Q: What does LAK on r²SCAN geometries give for an O atom (bonded to 3 In; 2.66 Å from the defect) at an O vacancy holding one H (charge +1; as H on metal; the missing O was bonded to 3 In and 1 Ga; nearest metals Ga at 1.9 Å, In at 2.2 Å, In at 2.4 Å, In at 2.6 Å and Ga at 3.6 Å) in glassy InGaZnO$_{4}$ (remark: such values missed their lab check; a learned potential made the glass)?
A: The nuclear quadrupole coupling constant C_Q of ¹⁷O is 4.64 MHz.